Within HSE06 with spin–orbit coupling, SnHgTl2Te4 in #121 is found to have a undoped Seebeck coefficient (a, 300 K) of -164 μV/K, a undoped Seebeck coefficient (a, 600 K) of -115 μV/K, a undoped Seebeck coefficient (a, 900 K) of -105 μV/K, a undoped Seebeck coefficient (c, 300 K) of -683 μV/K, a undoped Seebeck coefficient (c, 600 K) of -408 μV/K and a undoped Seebeck coefficient (c, 900 K) of -309 μV/K.
Conduction-band electrons in HfBaN2 in #129 was studied in HSE06 with spin–orbit coupling, where its Seebeck coefficient at 900 K (doping 1e+18 per cm³) equals -572 μV/K, its Seebeck coefficient at 900 K (doping 1e+19 per cm³) equals -374 μV/K, its Seebeck coefficient at 900 K (doping 1e+20 per cm³) equals -186 μV/K and its Seebeck coefficient at 900 K (doping 1e+21 per cm³) equals -83 μV/K.
D022 Al3V was studied in r²SCAN with spin–orbit coupling (remark: The undoped crystal's own electrons and holes change the coefficient by 10 μV/K or more up to 10²¹ per cm³ at 300 K, up to 10²¹ at 600 K and up to 10²¹ at 900 K, and the second set's often at heavier doping and lower temperature too. Those values hang on the overlap, and on giving electrons and holes the same relaxation time. HSE06 gives these bands no gap), where its undoped carriers of each sign (300 K) equals 3.3e+20 per cm³, its undoped carriers of each sign (600 K) equals 4.6e+20 per cm³ and its undoped carriers of each sign (900 K) equals 6.3e+20 per cm³.
Conduction-band electrons in cristobalite-like GeSe2 in #122 was studied in HSE06 with spin–orbit coupling, where its highest power factor over relaxation time (300 K) equals 6.7 ×10¹⁰ W/(m K² s), its highest power factor over relaxation time (600 K) equals 22 ×10¹⁰ W/(m K² s) and its highest power factor over relaxation time (900 K) equals 43 ×10¹⁰ W/(m K² s).